Calculated properties

orthorhombic Hf0.5Zr0.5O2 between W(001) electrodes with 6.0 more O per nm², Zr atom (bonded to 6 O at 2.07 to 2.25 Å and 1 F at 2.13 Å; bonded to the added F; 2.8 Å into the orthorhombic Hf0.5Zr0.5O2 from the electrode's outer plane that the polarization points towards) at F on O's site (2.4 Å into the orthorhombic Hf0.5Zr0.5O2 from the electrode's outer plane that the polarization points towards) in a stack; PBEsol ΔSCF on r2SCAN geometries (remark: atoms' shifts narrowly missed their lab check; one small model of the interface; the stack has a lower, rebuilt form; a final state screened by an electron from the metal, up to 1 eV under the poorly screened one; the oxide's binding energies are probably too high); difference of the Zr 3d binding energy from that of gaseous ZrF4 (the solid's counted from the Fermi level, and the gas's from the vacuum level) -9.59 eV
polar orthorhombic (Pca21) ZrO2 with N on 1.56% of the anion sites and Cl on 1.56% of the anion sites, Zr32O62NCl cell at zero stress, most favorable ferroelectric switching path found without constraints in 32 formula units; GGA-PBEsol (remark: not checked against measurements); switching barrier 39.6 meV per formula unit
the transition state in the aqueous oxidation of the Si-Si bond of SiH-Si at a corner of a ten-atom cage cut from silicon and capped with H, as on a (111) face (a cluster model of silicon) by H2O2 with HF, 3 further explicit waters, etchant at 1 mol/L, its parts already together, one-step oxidation; at this point: 2 Si-O bonds form, Si-Si breaks, O-O breaks and 4 H transfers; ωB97M-V/SMD//B3LYP-D4; Si-Si Wiberg bond order (bond to the leaving group) 0.70; intrinsic atomic orbital charge on the central Si 0.00 e; intrinsic atomic orbital charge on the leaving Si 0.61 e; Si-O Wiberg bond order (forming bond) 0.17
InGaZnO4 (amorphous), Zn atom (neighbours O at 1.99, 2.03, 2.06 and 2.08 Å; H at 1.73 Å; nearest metal In at 2.93 Å; 1.73 Å from the defect) at an O vacancy with one H 2.7 Å away (charge -1; as H on metal; the missing O was bonded to 1 In and 2 Zn; the metals nearest to the vacant site are Zn at 1.2 Å, Zn at 1.8 Å, In at 2.3 Å, Ga at 2.9 Å and Ga at 2.9 Å); r2SCAN ΔSCF (remark: not checked against measurements; a learned potential made the glass; metals trap two of the electrons, and in HSE06 such forms are almost never as stable as charge +1; without the cell's charged background, about 0.2 eV higher per unit of positive charge); core-level Zn 2p binding-energy shift (relative to its element's mean in the defect-free film) -0.11 eV
zircon-type hafnium silicate, Fe substituting for Hf, charge -2, spin 2, about D2d symmetry, nucleus: Si with 4 O at 1.60 to 1.64 Å, 2.99 Å from the atom with the most spin, mean of 2 alike; r2SCAN on HSE06 geometries; net spin on the atom (in its Voronoi cell) 0.001 electrons
the gas-phase abstraction Al(CH3CH(CH3)O)(CH3)2 + NH2 → Al(CH3CH(CH3)O)(CH2)(CH3) + NH3; transition-state theory with Eckart tunneling on ωB97M-V//ωB97X-D3(BJ) (remark: overstated, as the saddle lies below the reactants); log10 of the rate constant in cm³ molecule⁻¹ s⁻¹ (100 °C, high-pressure limit) -11.8; log10 of the rate constant in cm³ molecule⁻¹ s⁻¹ (200 °C, high-pressure limit) -12.3; log10 of the rate constant in cm³ molecule⁻¹ s⁻¹ (300 °C, high-pressure limit) -12.5; log10 of the rate constant in cm³ molecule⁻¹ s⁻¹ (400 °C, high-pressure limit) -12.7
amorphous 2:3:1 indium-gallium-zinc oxide, Zn atom (bonded to 4 O at 1.90 to 2.14 Å), defect-free, melt-quenched sample 5; HSE06 on r2SCAN geometries (remark: such values missed their lab check; a learned potential made the glass); quadrupole coupling C_Q of ⁶⁷Zn -34.2 MHz
wurtzite GaN in P63mc, P on N's site next to a vacancy of N, charge 0, Cs symmetry, atom: the defect's P, with 4 Ga as neighbours; r²SCAN; on-site force constant (stiffest axis, with all other atoms held) 21.1 eV/Å²; on-site force constant (middle axis, with all other atoms held) 19.4 eV/Å²; on-site force constant (softest axis, with all other atoms held) 19.2 eV/Å²
the gas-phase protolysis W(NH2)F5 + NH3 → W(NH2)2F4 + HF; ωB97X-D3(BJ); W-N distance (new bond in the first product) 1.93 Å; W-N Mayer bond order (new bond in the first product) 1.34; Hirshfeld charge on the W in the first product 0.86 e; H-F distance (new bond in the second product) 0.93 Å; H-F Mayer bond order (new bond in the second product) 0.97
sinoite (disilicon dinitride oxide), Sc substituting for Si, charge 0, spin 1/2, about C1 symmetry, nucleus: N with 3 Si at 1.72 to 1.73 Å, 2.76 Å from the atom with the most spin; HSE06; net p spin on the atom (in its PAW sphere) 0.029 electrons
bare (0001)-oriented cobalt surface, C atom (bonded to 3 H and C) of intact adsorbed BuOH, surface coverage 1.19 nm⁻²; r2SCAN ΔSCF on r2SCAN+rVV10 geometries (remark: its lab check passed, but had no case like this; the hole is probably overscreened in this small cell); core-level C 1s binding energy (from the Fermi level, calibrated to one measured line) 284.75 eV
HfO2 in Pca21, Mg on Hf's site next to a vacancy of O, charge +1, spin 1/2, on the O site with 3 Hf at a mean 2.10 Å, about C1 symmetry, nucleus: O with 1 Mg at 2.06 Å and 3 Hf at 2.10 to 2.21 Å, 2.86 Å from the atom with the most spin; HSE06 (remark: this charge is never the stable one; the electron may be partly the host's own); isotropic ¹⁷O hyperfine coupling a -3.56 MHz; axial ¹⁷O hyperfine coupling b (A∥ = a + 2b) -3.56 MHz; net spin on the atom (in its Voronoi cell) 0.018 electrons; net s spin on the atom (in its PAW sphere) 0.001 electrons; net p spin on the atom (in its PAW sphere) 0.017 electrons
4H-silicon carbide, Be substituting for Si paired with O in an interstitial position, 4H polytype, charge -1, spin 1/2, on the quasi-cubic site of Si, about Cs symmetry, nucleus: Be with 1 O at 1.78 Å and 3 C at 1.82 to 1.92 Å, part of the defect, 2.47 Å from the atom with the most spin; PBEsol on HSE06 geometries; isotropic ⁹Be hyperfine coupling a -1.66 MHz; axial ⁹Be hyperfine coupling b (A∥ = a + 2b) -0.58 MHz; quadrupole coupling eQVzz/h of ⁹Be 1.34 MHz; net spin on the atom (in its Voronoi cell) 0.008 electrons
GaAs(110) surface terminated by one OH per top-layer Ga and one H per top-layer As, reaction O-H* + TiCl4 → O-TiCl3* + HCl (first ligand exchange), surface supercell of 1.35 nm²; r2SCAN+rVV10 (remark: not checked against measurements); adsorption energy before reaction (negative if bound) -1.16 eV; reaction energy (from the separated reactants to the separated products) -0.64 eV; reaction energy (from the separated reactants to the separated products, at the best site found) -0.75 eV; reaction energy (from the separated reactants to the adsorbed products, before desorption) -0.96 eV; desorption energy of the gaseous product 0.32 eV
uncoated AlN(10-10) substrate, ordered monolayer of the sulfonic acid C12H26O3S (R-SO3H → RSO3* + H*, R = dodecyl, H* on a surface anion), Γ = 3.24 molecules nm⁻², 1/cell; rev-vdW-DF2 (remark: this kind of calculation missed its lab check; such changes were mostly too negative); change in work function on coating (the step in the vacuum level, with no band bending) -0.69 eV
SiO2 on Si0.5Ge0.5(001) strained to Si, interstitial H (charge +1; 1.8 Å into the Si0.5Ge0.5 from the interface; nearest its centre are H at 0.0 Å, Si at 1.7 Å and Si at 1.7 Å) in a stack; PBEsol on HSE06 geometries (remark: atoms' shifts narrowly missed their lab check; one small model of the interface; the alloy is an ordered stand-in; includes a wider rearrangement of the stack); initial-state Ge 2p binding-energy shift caused by the defect (one atom 3.3 Å from the defect's centre) 0.44 eV; initial-state Si 2p binding-energy shift caused by the defect (one atom 3.3 Å from the defect's centre) 0.44 eV; initial-state Ge 2p binding-energy shift caused by the defect (one atom 3.4 Å from the defect's centre) 0.35 eV; initial-state Si 2p binding-energy shift caused by the defect (one atom 3.4 Å from the defect's centre) 0.42 eV; initial-state Ge 2p binding-energy shift caused by the defect (one atom 3.5 Å from the defect's centre) 0.28 eV; initial-state Si 2p binding-energy shift caused by the defect (one atom 3.6 Å from the defect's centre) 0.57 eV
α-cristobalite SiO2 (101) with silanol number αOH = 4.9 nm⁻² (single silanols), S atom (in a molecule with no bond to the surface; bonded to 2 C; accepting an H bond from O) of intact adsorbed Et2S, surface coverage 0.61 nm⁻²; r2SCAN ΔSCF on r2SCAN+rVV10 geometries (remark: its lab check passed, but had no case like this); core-level S 2p3/2 binding energy (from the vacuum level of the adsorbate-free surface, calibrated to one measured line) 168.52 eV
the reaction N2H4* → 2 NH2* on Ir(211) precovered with 9.1 NH per nm², 1.09 nm² cell; harmonic transition-state theory on rev-vdW-DF2 (remark: this method missed its lab check on clean surfaces' barriers; the barrier may be too high, as the path starts above the reactants' lowest state; the saddle has no imaginary mode on a rigid slab; the layer rearranges into a higher form than its reference, and a lower one may exist; the barrier may be too low, as DFT didn't follow the whole path; any barrier to entering the layer is left out); log10 of the reaction probability per collision from the gas (300 °C, if the layer doesn't block it) -2.4
LaF3(0001) facet, ligand transfer F* + SiI4 → I* + SiFI3, which hands I to a top La atom (originally bonded to 9 F), cell area 1.33 nm²; HSE06-D3(BJ)//r2SCAN+rVV10 (remark: r2SCAN+rVV10 missed its lab check on barriers; other bonds change too); activation barrier (from the adsorbed state) 0.51 eV; transition-state energy (relative to the separated reactants) -0.57 eV; reverse barrier (from the adsorbed products) 1.32 eV; overall barrier (largest rise from any state to a later one, desorption included) 1.09 eV
Bi substituted at the Ta position in non-crystalline TaB2, unweighted average over sites; RPBE on r2SCAN geometries (remark: not checked against measurements; a learned potential made the glass; other atoms move most in some hops; only 2 sites gave a value; sites were chosen for an easy hop of the host's atom); barrier to hop into a neighbouring Ta vacancy 1.02 eV
indium zinc oxide (amorphous, 1 In per 3 Zn), In atom (bonded to 5 O; to 6 O without the defect; 2.17 Å from the defect) at an O vacancy holding one H (charge -1; as H on metal; the missing O was bonded to 1 In and 3 Zn; nearest metals Zn at 1.5 Å, Zn at 1.9 Å, In at 2.2 Å, Zn at 2.7 Å and Zn at 2.9 Å); HSE06 on r2SCAN geometries (remark: such values missed their lab check, which had only other elements; a learned potential made the glass; it may ionize in a larger cell; metals trap two of the electrons, and in HSE06 such forms are almost never as stable as charge +1); quadrupole coupling C_Q of ¹¹⁵In -279 MHz
Si(100)-(2×1), with one H on each dimer atom, band of the skeletal bend at Si bonded to C, two O and Si (mixed with the motion of the slab's own bonds; the 3rd highest in wavenumber of 3 such; one mode per cell) at the reacting site after the step Si-H* + SiPh(OMe)3 → Si-SiPh(OMe)2* + MeOH, 1.2 nm² cell; r2SCAN+rVV10 (remark: not checked against measurements; the product may have lower forms; less sure, as it couples to atoms that were held); infrared intensity (per cell, field normal to the surface) 0.5 km/mol
amorphous Ga-Zn oxide (Ga:Zn = 2:1), O atom (bonded to 3 Ga; 2.78 Å from the defect) at interstitial H (charge +1; as a hydroxyl; nearest metals Ga at 2.4 Å, Zn at 2.5 Å, Ga at 2.6 Å, Ga at 3.0 Å and Ga at 3.1 Å); r²SCAN (remark: such values missed their lab check; a learned potential made the glass); quadrupole coupling C_Q of ¹⁷O 6.21 MHz; field-gradient asymmetry η 0.32
near-interface Ga dangling bond (3 × N back bonds) with NH2 added, SiO2 on polar GaN faces, 0.7 Å into the GaN from its (0001) gallium-face interface with SiO2 (interface 1); HSE06 (remark: one site in one model; the passivant also bonds to other atoms; its depth differs with its charge); net spin moment (charge state +2) 0.00 μB
gaseous HfCl3(OCH2CF3), name: trichloro(2,2,2-trifluoroethoxo)hafnium; binary-encounter-Bethe (BEB) theory on Hartree-Fock orbitals with an ωB97M-V threshold (remark: not checked against measurements); electron-impact ionization rate coefficient (Maxwellian electrons, kT = 2 eV) 1.8e-16 m³/s
adsorbate-free InP(110), band of the rock of CH3 bonded to N (the higher in wavenumber of 2 such; one mode per cell) at the reacting site after the step SiMe3(NMe2) → SiMe3* + NMe2*, simulation cell of 1.5 nm²; r2SCAN+rVV10 (remark: the product may have lower forms); harmonic wavenumber 1247 cm-1
β-gallium oxide in C2/m, Sn substituting for Ga paired with an O vacancy, on a 6-coordinated Ga (⟨Ga–O⟩ = 2.00 Å) and a 4-coordinated O (⟨O–Ga⟩ = 2.01 Å), M = 1 μB (q = +2) and 0 μB (q = +1), metastable structure at q = +2, +1; HSE06 (remark: one charge is never the lowest (negative U); the pair isn't bound at some charges; such values missed their lab check); relaxation energy (charge +2, from the geometry of charge +1) 1.31 eV; Huang Rhys factor (charge +2, from the geometry of charge +1) 50; effective phonon energy (charge +2, along the +2/+1 configuration coordinate) 22 meV; relaxation energy (charge +1, from the geometry of charge +2) 1.15 eV; Huang Rhys factor (charge +1, from the geometry of charge +2) 44; effective phonon energy (charge +1, along the +2/+1 configuration coordinate) 22 meV
the aqueous oxidation of the Si-Si bond of Si(SiH3)3-SiH3 (a cluster model of silicon) by H2O2 with HCl, 3 further explicit waters, etchant at 1 mol/L, its parts already together, one-step oxidation; LC-ωPBE-D3(BJ)/SMD//B3LYP-D4 (remark: this method missed its lab check); Gibbs energy of the reactant complex relative to the separated reactants (25 °C) 26.8 kJ/mol; Gibbs energy of the transition state relative to the separated reactants (2 Si-O bonds form, Si-Si breaks, O-O breaks and 2 H transfers, 25 °C) 144.7 kJ/mol; Gibbs energy of the product complex relative to the separated reactants (25 °C) -439.3 kJ/mol
the reaction CH* → C* + H* on Al-terminated Al3Ti(110) precovered with 10.7 C per nm², 1.4 nm² cell; RPBE//rev-vdW-DF2 (remark: the layer has a lower arrangement that the search missed; the surface itself rearranges; counts from the reactant's rearranged layer; may include a further rebuilding of the surface); energy of the transition state less that on the clean surface, both relative to the gas -0.23 eV
reaction Ru(dmbd)(CO)3* + O* → Ru(CO)3* + CH3C(CH2)C(CH3)CH2O* on Ru(10-15) precovered with 5.9 O per nm², 1.69 nm² cell, dmbd: 2,3-dimethylbutadiene; rev-vdW-DF2 (remark: this method missed its lab check on clean surfaces' barriers; the layer rearranges into a higher form than its reference, and a lower one may exist; the search may have missed a lower arrangement of the layer; only an estimate, as no saddle converged); activation barrier from the separately adsorbed reactants 2.14 eV
gas-phase oxidative addition of GeH4 to Rh(CH2CHCH2)(CO)2 to form RhH(CH2CHCH2)(GeH3)(CO)2; PW6B95-D3(BJ)//ωB97X-D3(BJ) (remark: the same calculation in ωB97M-V missed its lab check on transition metals' reaction enthalpies; a species has a lower, rearranged form); reaction enthalpy at 298 K -8.8 kJ/mol
HZO in Pc, Ta substituting for Hf paired with an O vacancy, +1 charge state, polar o-phase, Hf and Zr ordered on alternate (001) planes, O site with O–Hf = 2.13–2.25 Å (×2) and O–Zr = 2.13–2.26 Å (×2); r²SCAN (remark: such values missed their lab check, which had only other elements; the frozen core may make Hf's shifts 10 to 20% too large); initial-state Hf 4f binding-energy shift from the perfect crystal (one atom 2.9 Å from the defect's centre) -0.06 eV